First-principles data

With DFT-HSE06, we obtain for a slab model of the (311) surface of ytterbium trialuminide (YbAl3) (about 8 Å thick, with Pb for the outermost Al) a density of states within about 0.2 eV of the Fermi level of 0.467 states/eV per atom.
With DFT (LDA), we obtain for CdI2-type hafnium(IV) telluride a density of states within about 0.2 eV of the Fermi level of 0.280 states/eV per atom and a mean Fermi velocity of 4.239 10⁵ m/s.
Calculations on a (101) film of ZrTiAg (about 10 Å thick) with DFT-r2SCAN yield a density of states within about 0.2 eV of the Fermi level of 1.173 states/eV per atom.
Calculations on the LaYAgZn(110) surface (F-43m, no. 216) (7.7 Å film) with HSEsol yield a density of states within about 0.2 eV of the Fermi level of 0.880 states/eV per atom.
With DFT-PBEsol, we obtain for the NiCu8Ga6(0001) surface (R-3, no. 148) (9.9 Å film) a density of states within about 0.2 eV of the Fermi level of 0.352 states/eV per atom.
Calculations on the CoPt2Cu(11-20) surface (R-3m, no. 166) (13.4 Å film) with DFT-r2SCAN yield a density of states within about 0.2 eV of the Fermi level of 0.724 states/eV per atom, a spin polarisation near the Fermi level of -36.37 % and a largest spin moment on one atom of 2.245 μB.
With DFT-r2SCAN, we obtain for the Zn4Al3(0001) surface (P63/m, no. 176) (6.9 Å film) a density of states within about 0.2 eV of the Fermi level of 0.453 states/eV per atom.
With DFT-HSE06, we obtain for a slab model of the (001) surface of Nb2Co7 (about 12 Å thick, with Cu for the outermost Co) a density of states within about 0.2 eV of the Fermi level of 0.416 states/eV per atom, a spin polarisation near the Fermi level of -1.49 % and a largest spin moment on one atom of 1.871 μB.
Calculations on the Ag5F6(010) surface (C2/m, no. 12) (4.9 Å film) with HISS yield a density of states within about 0.2 eV of the Fermi level of 0.506 states/eV per atom.
With BEEF-vdW, we obtain for SrAgZn2In (Imm2) a density of states within about 0.2 eV of the Fermi level of 0.531 states/eV per atom.
With DFT-PBEsol, we obtain for the (11-20) surface of CrMoCN (P3m1) (4.2 Å film) a density of states within about 0.2 eV of the Fermi level of 0.820 states/eV per atom.
With r2SCAN+rVV10, we obtain for SrAu6Si (R-3m, no. 166) a density of states within about 0.2 eV of the Fermi level of 0.329 states/eV per atom.
Calculations on CoFe (Pm-3m, no. 221) with HSE12s yield a density of states within about 0.2 eV of the Fermi level of 0.113 states/eV per atom, a spin polarisation near the Fermi level of 88.90 % and a largest spin moment on one atom of 3.421 μB. Measurements on it find an ordered moment of 3 μB (B2, for Fe, ordered alloy, approximate value, polarised neutron diffraction).
Calculations on the (11-20) surface of AlB2-type CrB2 (P6/mmm) (7.4 Å film) with r2SCAN+rVV10 yield a density of states within about 0.2 eV of the Fermi level of 0.461 states/eV per atom, a spin polarisation near the Fermi level of 41.79 % and a largest spin moment on one atom of 1.671 μB.
With DFT-r2SCAN, we obtain for InGa3N2Sb2 (R3m, no. 160) a density of states within about 0.2 eV of the Fermi level of 0.192 states/eV per atom.
Calculations on the (101) surface of TiBi4 (P4/mcc) (8.9 Å film) with DFT-PBEsol (remark: doubtful: the average over energy may be far from the value at the Fermi level itself, and can even change the other way) yield a density of states within about 0.2 eV of the Fermi level of 0.591 states/eV per atom.
With r2SCAN+D3(BJ), we obtain for a 2D form of HgIrCl6 (C2, no. 5) (2 layers) (remark: doubtful: the average over energy may be far from the value at the Fermi level itself, and can even change the other way) a density of states within about 0.2 eV of the Fermi level of 0.609 states/eV per atom.
Calculations on a slab model of the (001) surface of WAl (about 11 Å thick) with DFT-PBEsol yield a density of states within about 0.2 eV of the Fermi level of 0.568 states/eV per atom.
With DFT-r2SCAN, we obtain for the (001) surface of Zr2RhAu6 (C2/m) (12.5 Å film) a density of states within about 0.2 eV of the Fermi level of 0.505 states/eV per atom.
With vdW-DF3-opt2, we obtain for Pt3Cu (P4/mmm) a density of states within about 0.2 eV of the Fermi level of 1.429 states/eV per atom and a mean Fermi velocity of 3.290 10⁵ m/s.
Calculations on the CoPtNi3Al3(110) surface (P4mm, no. 99) (6.0 Å film) with DFT-r2SCAN yield a density of states within about 0.2 eV of the Fermi level of 0.728 states/eV per atom.
Calculations on ZrTi2Fe3 (P4/mmm, no. 123) with DFT-r2SCAN yield a density of states within about 0.2 eV of the Fermi level of 0.243 states/eV per atom, a shear modulus (Hill average) of 95.75 GPa, a Young's modulus (Hill average) of 245.6 GPa, an elastic constant C11 of 368.0 GPa, an elastic constant C12 of 87.27 GPa and an elastic constant C13 of 103.0 GPa.
With r2SCAN+SOC, we obtain for the SrLaCu2Sb2(11-20) surface (P-3m1, no. 164) (4.4 Å film) a density of states within about 0.2 eV of the Fermi level of 0.652 states/eV per atom.
Calculations on the D03 Mg3Pr(110) surface (5.2 Å film) with DFT-PBEsol (remark: doubtful: the run may have ended in a false, metastable or unconverged electronic or spin state) yield a density of states within about 0.2 eV of the Fermi level of 3.877 states/eV per atom, a spin polarisation near the Fermi level of 79.56 % and a largest spin moment on one atom of 2.175 μB.